Cl substituting for Al at the coincidence interface of Al-terminated θ-CuAl2(001) with N-terminated WC-type TaN(0001), substituting for Al 2.2 Å from the interface plane, one solute atom per 1.08 nm², matched at 3:15 surface cells, rotated by 15°, TaN strained by 0.1% and -3.7%
functional: r2SCAN
remark: not checked against measurements; an idealized interface, with no sites tried inside the TaN; may depend strongly on the coverage
bulk-to-segregation-site energy difference for the solute, substitutional in bulk CuAl2 as reference (negative = exothermic segregation): -0.98 eV

Ni substituting for Cu at the coincidence interface of Al-terminated θ-CuAl2(001) with O-terminated α-quartz SiO2(0001), substituting for Cu 2.1 Å from the interface plane, one solute atom per 1.08 nm², matched at 3:5 surface cells, rotated by 15°, SiO2 strained by 3.5% and -0.4%
functional: r2SCAN
remark: not checked against measurements; an idealized interface, with no sites tried inside the SiO2; the partner has distorted
bulk-to-segregation-site energy difference for the solute, substitutional in bulk CuAl2 as reference (negative = exothermic segregation): 0.05 eV

Zn on an Al site at the Σ5 (310)[001] symmetric tilt grain boundary of θ-phase CuAl2, substitutional at the most open Al site, one solute per 0.91 nm²
functional: r2SCAN
remark: not checked against measurements
bulk-to-segregation-site energy difference for the solute, substitutional in bulk CuAl2 as reference (negative = exothermic segregation): -0.19 eV

Co substituting for Al at the coincidence interface of Al-terminated θ-CuAl2(001) with two sheets of graphene, one solute per 1.08 nm² of interface, 3:20 surface-cell match, rotation angle 15°, graphene under 3.5% and -0.4% in-plane strain
functional: rev-vdW-DF2
remark: not checked against measurements; an idealized interface, with no sites tried inside the graphene
impurity segregation energy at the most favourable site with respect to a substitutional lattice site in bulk CuAl2 (negative = exothermic): -0.25 eV

Ti substituting for Cu at the coincidence interface of Al-terminated θ-CuAl2(001) with Ti(0001), substituting on the most open Cu site, one solute atom per 1.08 nm², matched at 3:15 surface cells, rotated by 15°, Ti strained by 0.1% and -3.6%
functional: r2SCAN
remark: not checked against measurements; an idealized interface, with no sites tried inside the Ti; the partner has distorted; the host has moments that may be an artifact; the interface was relaxed in a higher electronic state
bulk-to-segregation-site energy difference for the solute, substitutional in bulk CuAl2 as reference (negative = exothermic segregation): -1.29 eV